Formula, Case, Functional, Remark, Result
V_O near the SiO2/GaN(1-100) interface, "2.3 Å from interface 1 in a-SiO2, coordinated by 2 Si", DFT (r2SCAN), one site in one model; the same calculation in HSE06 missed its lab check, transition level above valence band of GaN (+2/0) 0.84 eV
"nitrogen dangling bond with three Ga neighbours plus an added F atom, near the interface of Si3N4 grown on the polar faces of GaN", "in the GaN, 1.0 Å away from interface 2 with Si3N4, nitrogen face (000-1)", hybrid DFT (HSE06), one site in one model; a lower structure may be missing; the passivant doesn't stay bonded at the defect; the defect moves or rebonds away from this site; its depth differs with its charge; this method missed its lab check, transition level above valence band of GaN (-1/-2) 1.58 eV
O on N's site with added H near the interface of Al2O3 on GaN(0001), "in the GaN, 4.1 Å away from interface 1 with Al2O3, gallium face (0001)", hybrid DFT (HSE06), one site in one model; the passivant doesn't stay bonded at the defect; its depth differs with its charge; this method missed its lab check, transition level above valence band of GaN (+2/0) 2.52 eV
an N vacancy with added H near the interface of Al2SiO5 on GaN(0001), "1.5 Å into the GaN from interface 1, the Ga face, (0001), of GaN against Al2SiO5", hybrid DFT (HSE06), one site in one model; the passivant doesn't stay bonded at the defect; includes a wider rearrangement of the stack; its depth differs with its charge; this method missed its lab check, transition level above valence band of GaN (+4/+2) 1.80 eV; transition level above valence band of GaN (+2/0) 2.64 eV
gallium vacancy in the vicinity of the interface between a pseudomorphic Al0.25Ga0.75N layer and GaN(0001), "Al0.25Ga0.75N side of interface 2, which is the N-polar (000-1) face of GaN, 3.5 Å in, 4 N nearest neighbours", TASK, one site in one model; one charge is only metastable; the defect moves or rebonds away from this site; includes a wider rearrangement of the stack; the same calculation in HSE06 missed its lab check, transition level above valence band of GaN (+4/+3) -0.55 eV; transition level above valence band of GaN (+3/0) -0.03 eV